Within r2SCAN+rVV10//rev-vdW-DF2, the loss of one H atom from adsorbed CH3CH2OH to the Ru(0001) surface, leaving CH2CH2OH* and H*, at a PF3 precoverage of 2.9 per nm² (1.02 nm² of surface per periodic cell) (remark: the same calculation in rev-vdW-DF2 missed its lab check on clean surfaces' barriers) is found to have an E_TS − E_IS, with the adsorbed reactant as initial state of 0.58 eV, a reverse barrier referenced to the products adsorbed separately of 0.84 eV and a ΔE_a,app (covered − clean), with gas-phase reference states of -0.16 eV. A C atom (in C4H10O2Sb; bonded to 3 H and C; one of 2 alike) of the adsorbed product of the step O-H* + Sb(OEt)3 → O-Sb(OEt)2* + EtOH on hydroxyl-terminated α-Al2O3(0001) at a bridging OH coverage of 15.3 nm⁻² (surface concentration Γ = 0.73 nm⁻²) was studied in r2SCAN on r2SCAN+rVV10 geometries (remark: the product may have lower forms; less sure, as electrons probably drifted into a level that the hole pulls down), where its atoms-in-molecules (AIM) charge on C with the core vacancy present and its charge counted equals -1.10 e and its Bader electrons gained by the adsorbate upon core-hole creation (overestimates the charge transfer) equals 0.09.